First-principles data

crystal, symmetry, theory, result, lab value
La4IrAg, F-43m, DFT-r2SCAN, D_calc 7.98 g/cm³; energy above the lowest-energy combination of other phases 13 meV/atom; E_coh 4.73 eV atom⁻¹; Fermi-level density of states 1.02 per eV per atom, -
AgB26N27, Cm, r2SCAN+rVV10, D_calc 2.53 g/cm³; energy above the lowest-energy combination of other phases 121 meV/atom; E_coh 6.73 eV atom⁻¹, -
Co2Al5, P63/mmc, revTPSS, D_calc 4.46 g/cm³; Fermi-level density of states 0.13 per eV per atom, density 4.329 g/cm³ (X-ray)
SrCu3Si2, Cmcm, DFT-r2SCAN, D_calc 5.70 g/cm³; E_coh 4.06 eV atom⁻¹; Fermi-level density of states 0.27 per eV per atom, -
C14 Laves phase Mg2Cu3Si, -, DFT-r2SCAN, D_calc 5.29 g/cm³; energy above the lowest-energy combination of other phases -74 meV/atom; E_coh 3.54 eV atom⁻¹; Fermi-level density of states 0.21 per eV per atom, -
face-centered cubic Pr, -, DFT-r2SCAN, D_calc 6.38 g/cm³; energy above the lowest-energy combination of other phases 11 meV/atom; Fermi-level density of states 1.38 per eV per atom, "density 6.805 g/cm³ (β, fcc, calculated from cell dimensions)"
Y2CuSb4, P4/nmm, r2SCAN+rVV10, D_calc 7.02 g/cm³; energy above the lowest-energy combination of other phases 54 meV/atom; E_coh 4.19 eV atom⁻¹; Fermi-level density of states 0.32 per eV per atom, -
Na5YO4, Pmmn, r2SCAN+rVV10, D_calc 2.81 g/cm³; energy above the lowest-energy combination of other phases 90 meV/atom; E_coh 4.12 eV atom⁻¹, -
NaMgSb, P4/nmm, r2SCAN+rVV10, D_calc 3.47 g/cm³; energy above the lowest-energy combination of other phases -123 meV/atom; E_coh 2.56 eV atom⁻¹, -
BaWTeO5F2, P21/c, r2SCAN+rVV10, D_calc 6.36 g/cm³; energy above the lowest-energy combination of other phases -11 meV/atom; E_coh 5.48 eV atom⁻¹, -
Nb2WMo, Immm, revTPSS, D_calc 11.75 g/cm³; Fermi-level density of states 0.58 per eV per atom, -
In2BiP, I-42d, HSE06+D3, D_calc 6.52 g/cm³; energy above the lowest-energy combination of other phases 69 meV/atom, -
MnTa4C2S4, R-3m, r2SCAN+rVV10, D_calc 9.40 g/cm³; energy above the lowest-energy combination of other phases 65 meV/atom; E_coh 6.87 eV atom⁻¹; Fermi-level density of states 0.22 per eV per atom, -
CaGe3, I4/mmm, DFT-r2SCAN, D_calc 5.15 g/cm³; energy above the lowest-energy combination of other phases 164 meV/atom; E_coh 3.69 eV atom⁻¹; Fermi-level density of states 0.37 per eV per atom, -
BaPd2Al3, Cmcm, r2SCAN+rVV10, D_calc 5.96 g/cm³; energy above the lowest-energy combination of other phases -6 meV/atom; E_coh 4.46 eV atom⁻¹; Fermi-level density of states 0.39 per eV per atom, -
Ti7VF24, P-1, r2SCAN+U, D_calc 3.16 g/cm³; energy above the lowest-energy combination of other phases 0 meV/atom, -
NiPtSi, Pnma, DFT-r2SCAN, D_calc 12.27 g/cm³; E_coh 5.55 eV atom⁻¹; Fermi-level density of states 0.37 per eV per atom, -
Cd(HF2)2, Fddd, r2SCAN+rVV10, D_calc 4.50 g/cm³; energy above the lowest-energy combination of other phases -13 meV/atom; E_coh 3.42 eV atom⁻¹, -
InVO4-III, -, DFT-r2SCAN, D_calc 4.69 g/cm³; energy above the lowest-energy combination of other phases -44 meV/atom; E_coh 5.35 eV atom⁻¹, InVO4 (phase not stated): density 4.61 g/cm³ (crystalline phase)
Ba12Ga3O5, Ia-3d, HSE06+D3, D_calc 4.99 g/cm³; energy above the lowest-energy combination of other phases 113 meV/atom, -
CaTi2Ir2, I4/mmm, r2SCAN+rVV10, D_calc 9.00 g/cm³; energy above the lowest-energy combination of other phases 9 meV/atom; E_coh 6.20 eV atom⁻¹; Fermi-level density of states 0.79 per eV per atom, -
NaRe2O6, P4/mmm, DFT-r2SCAN, D_calc 7.48 g/cm³; energy above the lowest-energy combination of other phases 27 meV/atom; E_coh 5.53 eV atom⁻¹; Fermi-level density of states 0.23 per eV per atom, -
LiLa12Ag3Ge4S28, P3, r2SCANh, D_calc 4.75 g/cm³; energy above the lowest-energy combination of other phases 7 meV/atom, -
Lu2MgSe4, Pnma, DFT-r2SCAN, D_calc 6.51 g/cm³; energy above the lowest-energy combination of other phases 79 meV/atom; E_coh 4.77 eV atom⁻¹, -